Compound & Case & Theory & Remark & Quadrupole coupling C_Q of ¹⁷O [MHz] & Field-gradient asymmetry η \\
\hline
amorphous Ga2O3 & O atom (bonded to 3 Ga at 1.87 to 1.91 Å) (the lower in coupling of 2 such), defect-free, quenched sample 4 & r2SCAN & such values missed their lab check; a learned potential made the glass & 5.08 & 0.22 \\